Simulation summary

With r²SCAN on HSE06 geometries, we obtain for a pair made of a missing arsenic atom and silicon incorporated on the arsenic sublattice in gallium monoarsenide (charge +1, spin 1/2, about Cs symmetry) (remark: this charge is never the stable one) a N↑ − N↓ summed over all As atoms of 0.25 electrons, a N↑ − N↓ summed over all Ga atoms of 0.74 electrons and a N↑ − N↓ summed over all Si atoms of 0.00 electrons.
With PBEsol on HSE06 geometries, we obtain for As on N's site next to Be on Ga's site in wurtzite GaN (space group P63mc) (charge 0, spin 1/2, about Cs symmetry) a N↑ − N↓ summed over all As atoms of 0.38 electrons, a N↑ − N↓ summed over all Be atoms of 0.07 electrons, a N↑ − N↓ summed over all Ga atoms of 0.09 electrons and a N↑ − N↓ summed over all N atoms of 0.46 electrons.